Calculated properties

Crystal; Symmetry; Case; Theory; Remark; Result
decomposition of MoO₂Cl₂* to MoOCl₂* + O* over silicon-terminated Mo₃Si(110) with preadsorbed iodine (5.9 atoms/nm²); -; 1.35 nm² cell; RPBE//rev-vdW-DF2; "the barrier may be far too high, as the path may not begin at the reactant's lowest pose; the saddle has no imaginary mode on a rigid slab; the layer rearranges into a higher form than its reference, and a lower one may exist"; Ea,app (from the gas-phase reactant) 2.47 eV
gas-phase ligand exchange Pt(CH3)2(cod) + Al(N(CH3)2)3 → Pt(N(CH3)2)(CH3)(cod) + Al(N(CH3)2)2(CH3); -; cod: 1,5-cyclooctadiene; ωB97M-V on a saddle from the learned potential OrbMol-v2; "not checked against measurements; DFT didn't confirm this saddle"; Eel(TS) − ΣE_el(isolated reactants) for the singlet path -7.4 kJ mol⁻¹
amorphous Al₂O₃ surface at a coverage of 7.2 OH per nm²; -; "C atom (bonded to 2 H, O and C; one of 3 alike) of intact adsorbed (3-aminopropyl)triethoxysilane, coverage 0.45 per nm²"; r²SCAN+rVV10; "one small patch, and a learned potential made the glass; the surface is metastable, as it has a lower form"; "bond distance R(C–H) 1.09 Å; bond distance R(C–O) 1.45 Å; C-C bond distance 1.51 Å; vertical distance above the highest heavy atom of the adsorbate-free surface 2.2 Å"
adsorbed Pd5 cluster on an α-cristobalite SiO₂(101) slab with areal densities of 2.4 nm⁻² for OSi(CH3)3 and 2.4 nm⁻² for OH; -; lowest form found, unreacted with the surface; rev-vdW-DF2; "the same calculation in r2SCAN+rVV10 missed its lab check; an atom lies within the surface; rests on an intact structure that is metastable against reacting with the surface"; reaction energy for dissociation into adsorbed fragments of 3 and 2 atoms 1.98 eV
amorphous-phase Ga₂O₃; -; Ga atom (bonded to 4 O at 1.80 to 1.91 Å), defect-free, quenched sample 6; r²SCAN with semicore states; "such values missed their lab check; a learned potential made the glass"; C_Q(⁷¹Ga) -19.9 MHz
reaction Rh(C2H4)2(acac)* → Rh(C2H4)2* + acac* on Rh(111) precovered with 10.2 Si per nm²; -; 1.57 nm² cell, acac: acetylacetonate; RPBE//rev-vdW-DF2; "the saddle has no imaginary mode on a rigid slab; the surface itself rearranges; the top lies below the separated reactants or products"; Ea,app (from the gas-phase reactant) -1.55 eV
HfN; Fm-3m; free-standing 1.28 nm diameter [110] nanowire, 36 atoms per repeat, as Hf18N18, 300 K, current along the wire; PBEsol on rescaled r²SCAN geometries; "not checked against measurements; another spin state competes"; "Sharvin conductance 7.45 G₀; conductance per unit cross-section in the ballistic limit 0.451 ×10¹⁵ S/m²; ballistic conductance per unit area relative to bulk 0.385; σ/σ_bulk (same constant τ) 0.114; majority-spin fraction of the ballistic conductance 60 %"
amorphous gallium zinc oxide with an atomic Ga:Zn ratio of 1:5; -; Zn atom (bonded to 4 O at 1.92 to 1.98 Å), defect-free, quenched sample 7; LAK on r²SCAN geometries; "such values missed their lab check; a learned potential made the glass"; ⁶⁷Zn quadrupole coupling C_Q (eQV_zz/h) -15.9 MHz
vitreous Al₂SiO₅; -; reaction Si-O + HCl → Si-Cl + H-O of one molecule with one Si-O bond, at one 1.57 Å bond picked for a low transition state, with the attacked Si bonded to 4 O, and the leaving O to 1 Si and 1 Al at an angle of 134° to the bond; r²SCAN on r²SCAN+rVV10 geometries; "the same calculation in r2SCAN+rVV10 missed its lab check on reaction energies; a learned potential made the glass; other bonds change too; the search is unsure in glasses with a metal; the attacked bond doesn't fully break; includes a lasting rearrangement of the glass"; reaction energy relative to the gas-phase molecule and the pristine glass (negative = exothermic) 0.51 eV
interstitial O near the interface of HfO2/SiO2 on Si(110); -; 1.1 Å into the amorphous HfO2 from interface 3, the second interface of SiO2 with HfO2, bonded to 3 Hf + 1 O at charge 0, bonded to 2 Hf at charge -2; HISS; "one site in one model; its depth differs with its charge; the same calculation in HSE06 missed its lab check"; U_eff = E(q+1) + E(q−1) − 2E(q) at q = -1 -0.23 eV
reaction Cu(P(CH3)3)(acac)* → Cu(CH3C(O)CHC(CH2)O)(P(CH3)3)* + H* on Al-terminated θ-CuAl2(001) precovered with 21.9 Cu per nm²; -; 1.83 nm² cell, acac: acetylacetonate; r²SCAN+rVV10//rev-vdW-DF2; "the same calculation in rev-vdW-DF2 missed its lab check on clean surfaces' barriers; the surface itself rearranges; counts from the reactant's rearranged layer; the top may be too high, as its layer is in a higher form than the reactant's; the layer is metastable; the clean surface was searched harder than the layer; it binds differently on the clean surface"; transition-state energy relative to that on the clean surface, both referenced to the gas phase -0.37 eV
zirconium trialuminide; I4/mmm; suspended (101)-oriented film, 1.22 nm in thickness,, D023 structure, 25 atomic layers, both faces Al-terminated and cut 0.49 Å above the next Al layer, 300 K, current along [010], by projection on atomic spheres; r2SCAN meta-GGA; -; layer-resolved ballistic conductance fraction (layer 13 from the top, Al plane) 0.9 %
pre-reaction complex of the gas-phase ligand exchange ScBr₃ + In(CH₃)₃ → Sc(CH₃)Br₂ + In(CH₃)₂Br; -; singlet; ωB97X-D3(BJ); -; "In-Br bond distance (bond that forms during the reaction) 5.58 Å; Mayer bond index of the In-Br bond that the reaction creates 0.00"
amorphous 2:1:1 indium-gallium-zinc oxide; -; Zn atom (bonded to 4 O at 1.97 to 2.03 Å), defect-free, quenched sample 8; r²SCAN with semicore states; "such values missed their lab check; a learned potential made the glass"; ⁶⁷Zn quadrupole coupling C_Q (eQV_zz/h) 24.7 MHz
tungsten hemicarbide; P3̄1m; oxygen hopping between interstitial positions, in the fastest direction, within the (001) plane, under 1 bar of O2, as if the solution stayed dilute and no compound formed; r²SCAN+rVV10 + harmonic transition-state theory on rescaled r²SCAN geometries and vibrations; not checked against measurements; log10 permeability in atoms/(m·s) at 800 °C 15.0
N vacancy close to the GaN(11̄00)/SiO₂ interface; -; 0.5 Å into the GaN from interface 1, at a site bonded to 3 Ga + 1 Si; r2SCAN meta-GGA; "one site in one model; the defect moves or rebonds away from this site; includes a wider rearrangement of the stack; the same calculation in HSE06 missed its lab check"; U_eff = E(q+1) + E(q−1) − 2E(q) at q = +2 -0.56 eV
wet-etch reaction in which aqueous HF₂⁻ breaks the Si-Si bond of silicon modeled as a SiF₃-SiH₂F cluster; -; 3 further explicit waters, etchant at 1 mol/L, an alternative to the lowest path found, associative path; PBE0-D3(BJ)/SMD//B3LYP-D4; this method missed its lab check; Δ‡G at 25 °C (greatest increase from the reactants or any preceding local minimum) 70.9 kJ mol⁻¹
TiAl; P4/mmm; free-standing 1.27 nm thick (110) film, indices of the four-atom cell, 9 atomic layers, both faces Al-terminated; r2SCAN meta-GGA; this method missed its lab check on elements' work functions; Φ 4.18 eV
Os-Al compound OsAl; Pm3̄m; suspended (100)-oriented film, 1.05 nm in thickness,, 7 atomic layers, both faces Al-terminated; r2SCAN meta-GGA; -; "optimized spacing between layers 1 and 2, counted from the top surface 1.261 Å; optimized spacing between layers 2 and 3, counted from the top surface 1.559 Å; optimized spacing between layers 3 and 4, counted from the top surface 1.489 Å"
bare Pd(111); -; intact adsorbed Ru(EtCp)2, coverage 0.95 per nm²; r²SCAN on r²SCAN+rVV10 geometries; partly dissociated, with a bond stretched by over 18%; work function Φ of the adsorbate/substrate system 3.54 eV
amorphous indium gallium oxide with an atomic In:Ga ratio of 1:5; -; "In atom (neighbours O at 2.09, 2.12, 2.12, 2.20, 2.22 and 2.62 Å; nearest metal Ga at 2.93 Å; 3.94 Å from the defect) at an O vacancy with one H 3.3 Å away (charge 0; as H on metal; the missing O was bonded to 3 Ga; the metals nearest to the vacant site are Ga at 1.4 Å, Ga at 1.8 Å, Ga at 2.2 Å, Ga at 3.2 Å and Ga at 3.6 Å)"; r2SCAN meta-GGA; "a learned potential made the glass; this form is never the stable one in HSE06"; "s-projected atomic spin population (PAW sphere) 0.001 electrons; np↑ − np↓ within the atomic PAW sphere 0.000 electrons; l = 2 spin population in the atom's PAW augmentation sphere 0.000 electrons"
As_Ti in TiSi(210) (Si/Ti-terminated, site depth 5.1 Å); -; axes b < c < a; r²SCAN+rVV10 on rescaled rev-vdW-DF2 geometries; the same calculation in rev-vdW-DF2 missed its lab check on pure metals; As-on-Ti defect formation energy E_f (chemical potentials: gas-phase AsH₃ − 3/2 H₂ for As, elemental solid for Ti) 3.66 eV
hydroxylated monoclinic HfO₂(001) slab carrying 7.6 bridging OH groups per square nanometer; -; "band of the Hf-O stretch of O bonded to two Hf (mixed with the antisymmetric Hf-O stretch of O bonded to three Hf; skeletal bend at Hf bonded to Cl and four O; one mode per cell) at the reacting site after the step O-H* + (O)2HfCl2* → (O)3HfCl* + HCl (earlier: HfCl4 binds at O-H and loses Cl as HCl, then the grafted group loses Cl as HCl to another O-H; one surface proton had also moved), 1.1 nm² cell"; r²SCAN+rVV10; "such values missed their lab check in r2SCAN+rVV10; the product may have lower forms; less sure, as it couples to atoms that were held"; harm. freq. 553 cm^-1
amorphous 5:1:6 indium-gallium-zinc oxide; -; metal atom (of those within 4 Å) whose 1s level changes most at interstitial H (charge +1); LAK ΔSCF on r²SCAN geometries; "not checked against measurements; a learned potential made the glass; some sites include a lasting rearrangement of the glass"; 1σ spread of the In 3d core-level binding-energy shift over 13 sites where that atom is In 0.29 eV